Computed values

free-standing HfO₂ slab (parent phase: polar orthorhombic Pca21, orientation: (111), cation layers: 8), polar axis c, with 4 H2O taken up on each face and 1 × (H⁺ taken off on the positive face and H⁺ added on the negative face) per 45 Å² cell by r2SCAN+rVV10 (remark: not checked against measurements) → interlayer spacing between cation layers 1 and 2 (numbered from the positively polarized surface) 2.942 angstrom, interlayer spacing between cation layers 2 and 3 (numbered from the positively polarized surface) 2.938 angstrom, interlayer spacing between cation layers 3 and 4 (numbered from the positively polarized surface) 2.938 angstrom, interlayer spacing between cation layers 4 and 5 (numbered from the positively polarized surface) 2.938 angstrom, interlayer spacing between cation layers 5 and 6 (numbered from the positively polarized surface) 2.939 angstrom, interlayer spacing between cation layers 6 and 7 (numbered from the positively polarized surface) 2.938 angstrom
free-standing ZrO₂ slab (parent phase: polar orthorhombic Pca21, orientation: (111), cation layers: 5), polar axis c, with 1 × (F⁻ added on the positive face and H⁺ added on the negative face) per 46 Å² cell by r2SCAN+rVV10 (remark: not checked against measurements) → interlayer spacing between cation layers 1 and 2 (numbered from the positively polarized surface) 2.970 angstrom, interlayer spacing between cation layers 2 and 3 (numbered from the positively polarized surface) 2.962 angstrom, interlayer spacing between cation layers 3 and 4 (numbered from the positively polarized surface) 2.970 angstrom, interlayer spacing between cation layers 4 and 5 (numbered from the positively polarized surface) 2.954 angstrom
free-standing Hf₀.₅Zr₀.₅O₂ slab (parent phase: polar orthorhombic Pca21, orientation: (010), cation layers: 12), polar axis c, Hf and Zr in alternate planes, bare by r2SCAN+rVV10 (remark: not checked against measurements) → cation-plane spacing d(1–2), numbered from the outermost plane, mean of top and bottom 2.264 angstrom, cation-plane spacing d(2–3), numbered from the outermost plane, mean of top and bottom 2.701 angstrom, cation-plane spacing d(3–4), numbered from the outermost plane, mean of top and bottom 2.334 angstrom, cation-plane spacing d(4–5), numbered from the outermost plane, mean of top and bottom 2.695 angstrom, cation-plane spacing d(5–6), numbered from the outermost plane, mean of top and bottom 2.341 angstrom, cation-plane spacing d(6–7), numbered from the outermost plane, mean of top and bottom 2.694 angstrom